First-principles data

1. ClCrI₂, 2D slab: HSE06 largest single-site spin moment (m_max) 2.974 μ_B
2. AlFeLa₂O₆ (space group R3̄, rhombohedral): PBEsol largest single-site spin moment (m_max) 3.957 μ_B